orthorhombic CaLa$_3$Cu$_2$ (space group Pmc2$_1$, orthorhombic) | DFT (r2SCAN) | hyperbolic bandwidth 0.00 eV | average imaginary part of the interband relative permittivity (800–2500 nm) 41
LaRhGeO (space group P4/nmm) | DFT (r2SCAN) | hyperbolic bandwidth 0.27 eV | average imaginary part of the interband relative permittivity (800–2500 nm) 5.9
monoclinic TaMo (space group P2$_1$/m, monoclinic) | DFT (r2SCAN) | hyperbolic bandwidth 0.00 eV | average imaginary part of the interband relative permittivity (800–2500 nm) 41
tetragonal HfTi$_4$Zn (space group P4/mmm, tetragonal) | DFT (r2SCAN) | hyperbolic bandwidth 0.00 eV | average imaginary part of the interband relative permittivity (800–2500 nm) 38
tetragonal Mn$_2$Fe$_3$ (space group P4/mmm, tetragonal) | DFT (r2SCAN) | hyperbolic bandwidth 0.00 eV | average imaginary part of the interband relative permittivity (800–2500 nm) 58
orthorhombic CoNiPt$_2$ (space group Cmmm, orthorhombic) | DFT (r2SCAN) | hyperbolic bandwidth 0.00 eV | average imaginary part of the interband relative permittivity (800–2500 nm) 42
monoclinic Pr$_2$Ni$_5$B$_4$ (space group C2/m, monoclinic) | DFT (r2SCAN) | hyperbolic bandwidth 0.00 eV | average imaginary part of the interband relative permittivity (800–2500 nm) 34
tetragonal NiAuZn$_6$ (space group P4/mmm, tetragonal) | DFT (r2SCAN) | hyperbolic bandwidth 0.00 eV | average imaginary part of the interband relative permittivity (800–2500 nm) 19